First-principles data

[r²SCAN0] AgGe2P3 [No. 9] (remark: doubtful): calculated bandgap energy = 1.10 eV
[HISS] Hf4GaGeC2 [P-6m2], (11-20) surface, 4.9 Å film: calculated bandgap energy = 0.00 eV
[hybrid DFT (HSE06)] strontium gallium silicide SrGa2Si2 [No. 164], (11-20) surface plane, 6.3 Å thin film: calculated bandgap energy = 0.00 eV
[DFT (PBEsol)] TiAgAl2 [P4mm], (110) surface, 10.5 Å film: calculated bandgap energy = 0.00 eV
[hybrid DFT (HSE06)] NbRu6Al5 [Immm], (001) surface, 6.4 Å film: calculated bandgap energy = 0.00 eV
[HISS+SOC] Sc3Ru2NiSn3, (10-10) film, about 13 Å thick (on the ordered crystal's own axes): calculated bandgap energy = 0.00 eV
[hybrid DFT (HSE06)] scandium silver titanium sulfide ScAgTiS4 [No. 74]: calculated bandgap energy = 0.65 eV
[HSE06@PBE] Zn3SSeTe [Imm2], (100) surface, 4.0 Å film: calculated bandgap energy = 2.82 eV
[PBEsol+SOC] ScFe2SiC [Cmcm]: calculated bandgap energy = 0.00 eV
[HSE06+D3] BiSb3S2Te4 [No. 6]: calculated bandgap energy = 0.58 eV
[r²SCAN+D3(BJ)] ordered Ge2Sn0.5Si0.5N4 [No. 160]: calculated bandgap energy = 2.00 eV
[hybrid DFT (HSE06)] MnIr2Ga4 intermetallic [No. 12]: calculated bandgap energy = 0.00 eV
[hybrid DFT (HSE06)] GaBi2 intermetallic [No. 139], (110) surface plane, 13.2 Å thin film: calculated bandgap energy = 0.00 eV
[hybrid DFT (HSE06)] CaScZnGa intermetallic [No. 216], (110) surface plane, 9.7 Å thin film: calculated bandgap energy = 0.00 eV
[DFT (r2SCAN)] Li3TaNb2Co3Al3 [Imm2]: calculated bandgap energy = 0.81 eV
[hybrid DFT (HSE06)] MnCuGa intermetallic, film with its surfaces parallel to the (11-20) planes, thickness ~8 Å, Ag replacing the outermost Cu atoms: calculated bandgap energy = 0.00 eV